Calculated properties

Task: estimate the PET-OMAD-S (machine-learned potential) result for AgSnSb [P3m1] (biaxially strained by +1% in the (0001) plane).
Answer: cell volume per atom 24 Å³/atom

Task: estimate the DFT-HSE06 result for anticotunnite Mg2Si (ε_[001] = -0.8%, uniaxial).
Answer: DOS within ~0.4 eV of EF 0.126 states/eV per atom

Task: estimate the DFT-PBEsol result for Co5Cu2Ag7 [P4/mmm].
Answer: cell volume per atom 14 Å³/atom

Q: What does r²SCAN+D4 give for C18H4F4N4Te4 [P-1]?
A: The hole effective mass mh* harmonically averaged over directions is 2.026 m₀.

Q: What does EAM (force field) give for TiTaCo [Fmmm] (biaxially strained by +3% in the (010) plane)?
A: The E(ε) − E(0) is 17.18 meV atom⁻¹ and the average in-plane stress (σxx + σyy)/2 (tensile > 0) is 5.673 GPa.

Task: estimate the DFT-r2SCAN result for SrSnS2 [R-3m].
Answer: cell volume per atom 26 Å³/atom

Task: estimate the SevenNet-l3i5+D3(BJ) (machine-learned potential) result for Mg5B3O9F [Cm].
Answer: cell volume per atom 10 Å³/atom

Task: estimate the SevenNet-l3i5 (machine-learned potential) result for La4RuZn3 [Pmm2].
Answer: minimum optical phonon frequency ω_min at the Γ point (imaginary modes negative) -25.08 cm-1